Computed values

HSE06 run on Mn4Nb2O9 (P-3c1), on the r2SCAN+D3 structure (remark: on the structure from r²SCAN+D3) finished: optical permittivity ε_opt = 4.69
r2SCAN+D3 run on rock-salt RbI (Fm-3m) finished: optical permittivity ε_opt = 2.69; vs observed: electronic permittivity = 2.58 (290 K)
HSE06 run on MgGa2S4 (C2/c) finished: optical permittivity ε_opt = 4.96
HSE06 run on SmAlO3 perovskite finished: optical permittivity ε_opt = 3.92
PBE run on BaSm2Ti4O12 (Pm) finished: optical permittivity ε_opt = 5.91
PBE run on chalcopyrite AgGaS2 (I-42d) finished: optical permittivity ε_opt = 7.28; vs observed: electronic permittivity = 5.7 (chalcopyrite)
r²SCAN run on triclinic Ag2Mo2O7 finished: optical permittivity ε_opt = 5.48
r2SCAN0 run on BaHo2ZnO5 (Pnma) finished: optical permittivity ε_opt = 3.83
LDA run on Zn2Te3O8 (C2/c) finished: optical permittivity ε_opt = 4.66
r2SCAN with independent particles and HSE06's gap run on cubic CdIn2S4, on the r2SCAN structure finished: optical permittivity ε_opt = 6.19; vs observed: electronic permittivity = 6.5
revPBE run on alpha-LiZnPO4 finished: optical permittivity ε_opt = 2.63
r2SCAN+D3 run on BaSO4 (Pnma) finished: optical permittivity ε_opt = 2.75
HSEsol run on BaTm2ZnO5 (Pnma) finished: optical permittivity ε_opt = 3.99
HSE06 run on alpha-CsCl (Pm-3m), on the r2SCAN+rVV10 structure (remark: on the structure from r²SCAN+rVV10) finished: optical permittivity ε_opt = 2.74; vs observed: electronic permittivity = 2.67
r²SCAN run on tetragonal spinel LiZnNbO4, on the r2SCAN+rVV10 structure finished: optical permittivity ε_opt = 4.23
PBE run on perovskite SmScO3 finished: optical permittivity ε_opt = 4.83
r²SCAN run on Mg3(BO3)2 (Pnnm) finished: optical permittivity ε_opt = 2.71
B3LYP run on zircon (ZrSiO4) finished: optical permittivity ε_opt = 3.68; vs observed: electronic permittivity = 3.84 (zircon, at optical frequencies, approximate)
revPBE+D3 run on beta-Ag2MoO4 (remark: D3 may have made this false) finished: optical permittivity ε_opt = 5.17
r²SCAN run on antifluorite Mg2Ge (Fm-3m) finished: optical permittivity ε_opt = 12.6; vs observed: electronic permittivity = 13.9
r2SCAN+D3 run on chalcopyrite ZnSiAs2 finished: optical permittivity ε_opt = 10.9; vs observed: electronic permittivity = 10.475 (along c)
HSE06 run on sillenite-type Bi12GeO20, on the r2SCAN structure (remark: on the structure from r²SCAN) finished: optical permittivity ε_opt = 5.36
HSE06 run on β-Ga2O3 finished: optical permittivity ε_opt = 3.58; vs observed: electronic permittivity = 3.7 (from n squared)
LDA run on kyawthuite (BiSbO4) (C2/c) finished: optical permittivity ε_opt = 5.57